Simulation summary

We ran PBEsol + Boltzmann transport with a constant mean free path on Co3HfB2 [P6/mmm, hexagonal] (r2SCAN structure) (remark: the same calculation in r2SCAN missed its lab check; the lattice has imaginary phonons at 295 K in one or more functionals; so anisotropic that a polycrystal's value can lie far from the mean) and found that its apparent carrier density from the size of the mean Hall coefficient at 295 K is 11.6 ×10²² cm⁻³ and its Hall mobility at 295 K per nm of mean free path is 0.463 cm²/(V s).
We ran r²SCAN with spin–orbit coupling + Boltzmann transport with a constant mean free path on OsHfSi [Ima2, orthorhombic] (r2SCAN structure, axes c < a < b) (remark: the same calculation in r2SCAN missed its lab check; so anisotropic that a polycrystal's value can lie far from the mean) and found that its apparent carrier density from the size of the mean Hall coefficient at 295 K is 2.38 ×10²² cm⁻³ and its Hall mobility at 295 K per nm of mean free path is 0.772 cm²/(V s).
We ran LAK + Boltzmann transport with a constant mean free path on CdPdLa [P-62m, hexagonal] (r2SCAN structure) (remark: the same calculation in r2SCAN missed its lab check) and found that its apparent carrier density from the size of the mean Hall coefficient at 295 K is 4.62 ×10²² cm⁻³ and its Hall mobility at 295 K per nm of mean free path is 0.732 cm²/(V s).
We ran HSE06 + Boltzmann transport with a constant mean free path on RuLu3 [Pnma, orthorhombic] (r2SCAN structure, axes c < a < b) (remark: the same calculation in r2SCAN missed its lab check) and found that its apparent carrier density from the size of the mean Hall coefficient at 295 K is 0.588 ×10²² cm⁻³ and its Hall mobility at 295 K per nm of mean free path is 2.64 cm²/(V s).
We ran r²SCAN with spin–orbit coupling + Boltzmann transport with a constant mean free path on Sn3Sc5 [P63/mcm, hexagonal] (r2SCAN structure) (remark: the same calculation in r2SCAN missed its lab check) and found that its apparent carrier density from the size of the mean Hall coefficient at 295 K is 1.12 ×10²² cm⁻³ and its Hall mobility at 295 K per nm of mean free path is 1.50 cm²/(V s).
When Ti3AuH3 [Pm-3n] (r2SCAN structure) is calculated with HSE06 + Boltzmann transport with a constant mean free path (remark: the same calculation in r2SCAN missed its lab check), the apparent carrier density from the size of the mean Hall coefficient at 295 K is 0.512 ×10²² cm⁻³ and the Hall mobility at 295 K per nm of mean free path is 3.93 cm²/(V s).
We ran r²SCAN + Boltzmann transport with a constant mean free path on IrBi2 [P21/c] (r2SCAN structure, axes b < a < c) (remark: this method missed its lab check; without dispersion, so weakly bound layers or chains may lie too far apart; the bands' parts of the mean Hall coefficient nearly cancel, so unequal scattering could change even its sign; so anisotropic that a polycrystal's value can lie far from the mean) and found that its apparent carrier density from the size of the mean Hall coefficient at 295 K is 0.318 ×10²² cm⁻³ and its Hall mobility at 295 K per nm of mean free path is 1.34 cm²/(V s).
We ran r²SCAN + Boltzmann transport with a constant mean free path on GaPd2La [Pnma, orthorhombic] (r2SCAN structure, axes c < b < a) (remark: this method missed its lab check; the bands' parts of the mean Hall coefficient nearly cancel, so unequal scattering could change even its sign) and found that its apparent carrier density from the size of the mean Hall coefficient at 295 K is 4.01 ×10²² cm⁻³ and its Hall mobility at 295 K per nm of mean free path is 0.642 cm²/(V s).
When CdCaGe [P-62m, hexagonal] (r2SCAN structure) is calculated with r²SCAN + Boltzmann transport with a constant mean free path (remark: this method missed its lab check; its Fermi surface is small, so slight doping could change this greatly; the bands' parts of the mean Hall coefficient nearly cancel, so unequal scattering could change even its sign), the apparent carrier density from the size of the mean Hall coefficient at 295 K is 0.103 ×10²² cm⁻³ and the Hall mobility at 295 K per nm of mean free path is 2.11 cm²/(V s).
When Rh2Sb [Pnma, orthorhombic] (r2SCAN structure, axes b < a < c) is calculated with r²SCAN + Boltzmann transport with a constant mean free path (remark: this method missed its lab check), the apparent carrier density from the size of the mean Hall coefficient at 295 K is 1.46 ×10²² cm⁻³ and the Hall mobility at 295 K per nm of mean free path is 1.98 cm²/(V s).
When RuHfSi [Ima2, orthorhombic] (r2SCAN structure, axes c < a < b) is calculated with r²SCAN with spin–orbit coupling + Boltzmann transport with a constant mean free path (remark: the same calculation in r2SCAN missed its lab check; so anisotropic that a polycrystal's value can lie far from the mean), the apparent carrier density from the size of the mean Hall coefficient at 295 K is 1.09 ×10²² cm⁻³ and the Hall mobility at 295 K per nm of mean free path is 1.88 cm²/(V s).
When InTi2C MAX phase (r2SCAN structure) is calculated with HSE06 + Boltzmann transport with a constant mean free path (remark: the same calculation in r2SCAN missed its lab check; the mean Hall coefficient's sign depends on the scattering that is assumed; so anisotropic that a polycrystal's value can lie far from the mean), the apparent carrier density from the size of the mean Hall coefficient at 295 K is 13.4 ×10²² cm⁻³ and the Hall mobility at 295 K per nm of mean free path is 0.233 cm²/(V s).
We ran HSE06 + Boltzmann transport with a constant mean free path on Cu4KSe3 [P4/mmm, tetragonal] (r2SCAN structure) (remark: the same calculation in r2SCAN missed its lab check; so anisotropic that a polycrystal's value can lie far from the mean) and found that its apparent carrier density from the size of the mean Hall coefficient at 295 K is 0.622 ×10²² cm⁻³ and its Hall mobility at 295 K per nm of mean free path is 3.06 cm²/(V s).
When Rh3La [P63/mmc, hexagonal] (r2SCAN structure) is calculated with r²SCAN with spin–orbit coupling + Boltzmann transport with a constant mean free path (remark: the same calculation in r2SCAN missed its lab check), the apparent carrier density from the size of the mean Hall coefficient at 295 K is 4.43 ×10²² cm⁻³ and the Hall mobility at 295 K per nm of mean free path is 0.993 cm²/(V s).
When C14 Mg2Sr (r2SCAN structure) is calculated with LAK + Boltzmann transport with a constant mean free path (remark: the same calculation in r2SCAN missed its lab check), the apparent carrier density from the size of the mean Hall coefficient at 295 K is 0.782 ×10²² cm⁻³ and the Hall mobility at 295 K per nm of mean free path is 3.85 cm²/(V s).
When Pt2Ta [Cmcm, orthorhombic] (r2SCAN structure, axes c < b < a) is calculated with r²SCAN + Boltzmann transport with a constant mean free path (remark: this method missed its lab check), the apparent carrier density from the size of the mean Hall coefficient at 295 K is 4.95 ×10²² cm⁻³ and the Hall mobility at 295 K per nm of mean free path is 0.798 cm²/(V s).
We ran LAK + Boltzmann transport with a constant mean free path on D022 titanium trialuminide (r2SCAN structure) (remark: the same calculation in r2SCAN missed its lab check) and found that its apparent carrier density from the size of the mean Hall coefficient at 295 K is 2.81 ×10²² cm⁻³ and its Hall mobility at 295 K per nm of mean free path is 1.56 cm²/(V s).
We ran LAK + Boltzmann transport with a constant mean free path on LaPtSi2 [Cmcm] (r2SCAN structure, axes c < a < b) (remark: the same calculation in r2SCAN missed its lab check; so anisotropic that a polycrystal's value can lie far from the mean) and found that its apparent carrier density from the size of the mean Hall coefficient at 295 K is 1.79 ×10²² cm⁻³ and its Hall mobility at 295 K per nm of mean free path is 2.03 cm²/(V s).
When Nb3Te [Pm-3n, cubic] (r2SCAN structure) is calculated with HSE06 + Boltzmann transport with a constant mean free path (remark: the same calculation in r2SCAN missed its lab check), the apparent carrier density from the size of the mean Hall coefficient at 295 K is 1.97 ×10²² cm⁻³ and the Hall mobility at 295 K per nm of mean free path is 2.39 cm²/(V s).
When A15 IrNb3 (r2SCAN structure) is calculated with HSE06 + Boltzmann transport with a constant mean free path (remark: the same calculation in r2SCAN missed its lab check; the mean Hall coefficient's sign depends on the scattering that is assumed), the apparent carrier density from the size of the mean Hall coefficient at 295 K is 7.61 ×10²² cm⁻³ and the Hall mobility at 295 K per nm of mean free path is 0.496 cm²/(V s).
When Pb3Ca5 [P63/mcm, hexagonal] (r2SCAN structure) is calculated with PBEsol + Boltzmann transport with a constant mean free path (remark: the same calculation in r2SCAN missed its lab check; so anisotropic that a polycrystal's value can lie far from the mean), the apparent carrier density from the size of the mean Hall coefficient at 295 K is 0.676 ×10²² cm⁻³ and the Hall mobility at 295 K per nm of mean free path is 2.65 cm²/(V s).
We ran r²SCAN + Boltzmann transport with a constant mean free path on CoYGe2 [Cmcm, orthorhombic] (r2SCAN structure, axes c < a < b) (remark: this method missed its lab check; so anisotropic that a polycrystal's value can lie far from the mean) and found that its apparent carrier density from the size of the mean Hall coefficient at 295 K is 3.65 ×10²² cm⁻³ and its Hall mobility at 295 K per nm of mean free path is 1.26 cm²/(V s).
When Bi2Pd2Sr [P21/m, monoclinic] (r2SCAN structure, axes b < a < c) is calculated with PBEsol + Boltzmann transport with a constant mean free path (remark: the same calculation in r2SCAN missed its lab check; without dispersion, so weakly bound layers or chains may lie too far apart; so anisotropic that a polycrystal's value can lie far from the mean), the apparent carrier density from the size of the mean Hall coefficient at 295 K is 3.23 ×10²² cm⁻³ and the Hall mobility at 295 K per nm of mean free path is 1.01 cm²/(V s).
We ran HSE06 + Boltzmann transport with a constant mean free path on SnRhZr [P-62c, hexagonal] (r2SCAN structure) (remark: the same calculation in r2SCAN missed its lab check; so anisotropic that a polycrystal's value can lie far from the mean) and found that its apparent carrier density from the size of the mean Hall coefficient at 295 K is 0.440 ×10²² cm⁻³ and its Hall mobility at 295 K per nm of mean free path is 3.94 cm²/(V s).